First-principles data

At the LDA level, Zn3Al (Pm-3m) shows a DOS within ~0.4 eV of EF of 0.310 states/eV per atom.

At the optB88-vdW level, HfTe (Pnma) shows a DOS within ~0.4 eV of EF of 0.419 states/eV per atom and a maximum phonon frequency at Γ (simulation cell) of 168.7 cm⁻¹.

At the GFN1-xTB (tight binding) level, Si3C (P3m1) (at 12 GPa) shows a DOS within ~0.4 eV of EF of 0.410 states/eV per atom.

According to r²SCAN-L, Ti6Al3CN2 (C2/m) has a DOS within ~0.4 eV of EF of 0.486 states/eV per atom.

According to WC, CaBi (P63/mmc) has a DOS within ~0.4 eV of EF of 0.339 states/eV per atom.

According to EV93, ZrTaSn2S4Se4 (C2/m) has a DOS within ~0.4 eV of EF of 0.235 states/eV per atom.

At the vdW-DF2 level, Ta2Nb4Mo3W3 (I4/mmm) shows a DOS within ~0.4 eV of EF of 0.732 states/eV per atom.

At the r2SCAN level, RuRhSn4 (I422) (remark: doubtful) shows a DOS within ~0.4 eV of EF of 0.435 states/eV per atom and a RuSn2–RhSn2 mixing energy (I4/mcm endmembers as reference) of -8.479 meV atom⁻¹.

At the LDA level, V3Cr2W7 (Immm) (+3.6% biaxial strain in the (100) plane, other dimensions held) shows a DOS within ~0.4 eV of EF of 0.590 states/eV per atom.

According to LDA, NbMoNi4Si6 (Pm) has a DOS within ~0.4 eV of EF of 0.391 states/eV per atom.

At the LAK level, LaIrGa3 (Fmm2) shows a DOS within ~0.4 eV of EF of 0.515 states/eV per atom.

At the PBEsol level, Sr3HfTi2Pt6 (Cmmm) shows a DOS within ~0.4 eV of EF of 0.628 states/eV per atom, a GH of 37.94 GPa, a polycrystalline Young's modulus (Hill) of 101.7 GPa, a maximum phonon frequency at Γ (simulation cell) of 251.4 cm⁻¹, a SrHfPt2–SrTiPt2 mixing energy (P4/mmm endmembers as reference) of 5.374 meV atom⁻¹ and a Poisson's ratio (Voigt–Reuss–Hill average) of 0.340.

According to PBEsol, PdAuCuSn (P-1) has a DOS within ~0.4 eV of EF of 0.424 states/eV per atom and a maximum phonon frequency at Γ (simulation cell) of 187.5 cm⁻¹.

According to LDA, ordered NbS0.75Se1.25 (P3m1) (+2.4% uniaxial strain along [1-100], other dimensions held) has a DOS within ~0.4 eV of EF of 0.748 states/eV per atom.

At the PBEsol level, Si4GeC3 (P-43m) shows a DOS within ~0.4 eV of EF of 0.180 states/eV per atom and a SiC–SiGe mixing energy (F-43m endmembers as reference) of 391.3 meV atom⁻¹.

At the PBEsol level, La2Pt2Cd (C2/m) shows a DOS within ~0.4 eV of EF of 0.658 states/eV per atom and a maximum phonon frequency at Γ (simulation cell) of 158.6 cm⁻¹.